{"compound": "N at the coincidence interface of Cu(111) with Al-terminated wurtzite AlN(0001)", "system": "most stable site, one solute atom per 0.72 nm², matched at 13:9 surface cells, rotated by 13.9°, AlN strained by -2.2% and -2.2%", "method": "r2SCAN", "remark": "an idealized interface, with no sites tried inside the AlN", "shortest N-Cu distance from the solute [Å]": 1.93, "shortest N-Al distance from the solute [Å]": 2.02, "shortest N-N distance from the solute [Å]": 2.63, "Bader charge of the N solute [e]": -1.80, "Voronoi volume of the N solute [Å³]": 8.7}